Q: What does DFT (r2SCAN) give for a Ga atom (bonded to 5 O at 1.88 to 2.01 Å) in amorphous In-Ga-Zn oxide (In:Ga:Zn = 3:1:1) (defect-free, quenched sample 2) (remark: such values missed their lab check; a learned potential made the glass)?
A: The C_Q(⁷¹Ga) is 7.2 MHz and the asymmetry parameter η of the electric field gradient tensor is 0.14.